MgZr2Rh3 in P4/mmm; r2SCAN; nearest-neighbour Zr–Rh distance: 2.74 Å; nearest-neighbour Mg–Rh distance: 2.82 Å
WPt$_{8}$Zn$_{2}$ in #12; r2SCAN; nearest-neighbour Pt–Zn distance: 2.66 Å; nearest-neighbour W–Pt distance: 2.72 Å; nearest-neighbour spacing d(Pt–Pt): 2.73 Å
Ni$_{6}$As in #123; r2SCAN; nearest-neighbour Ni–As distance: 2.35 Å; nearest-neighbour spacing d(Ni–Ni): 2.47 Å
Na$_{2}$Ga$_{2}$GeO$_{6}$ in #12; r2SCAN; nearest-neighbour Ge–O distance: 1.90 Å; nearest-neighbour Ga–O distance: 1.99 Å; nearest-neighbour Na–O distance: 2.38 Å
In4Sn2Bi5 in C2/m; r2SCAN+rVV10; nearest-neighbour In–Sn distance: 2.92 Å; nearest-neighbour In–Bi distance: 3.07 Å
Pd$_{5}$Cu$_{3}$ in #69; r2SCAN; nearest-neighbour Pd–Cu distance: 2.66 Å; nearest-neighbour spacing d(Pd–Pd): 2.66 Å; nearest-neighbour spacing d(Cu–Cu): 2.69 Å
Cu$_{5}$Au$_{3}$Zn$_{3}$ in #8; r2SCAN; nearest-neighbour Cu–Zn distance: 2.51 Å; nearest-neighbour spacing d(Cu–Cu): 2.53 Å; nearest-neighbour Au–Zn distance: 2.60 Å; nearest-neighbour Cu–Au distance: 2.61 Å
C$_{2}$H$_{6}$AlBr$_{3}$Te in #57; r2SCAN+rVV10; nearest-neighbour C–H distance: 1.09 Å; nearest-neighbour C–Te distance: 2.14 Å; nearest-neighbour Al–Br distance: 2.30 Å
Pu3SeI7 in P3m1; r2SCAN+rVV10; nearest-neighbour Pu–Se distance: 2.83 Å; nearest-neighbour Pu–I distance: 3.09 Å
CaNiAl in Pnma; r2SCAN; nearest-neighbour Ni–Al distance: 2.46 Å; nearest-neighbour Ca–Ni distance: 2.88 Å
WFe$_{4}$Pd in #216; r2SCAN; nearest-neighbour spacing d(Fe–Fe): 2.36 Å; nearest-neighbour Fe–Pd distance: 2.79 Å; nearest-neighbour W–Fe distance: 2.79 Å
Y$_{5}$CoTe$_{4}$ in #87; r2SCAN+rVV10; nearest-neighbour Y–Co distance: 2.58 Å; nearest-neighbour Y–Te distance: 3.09 Å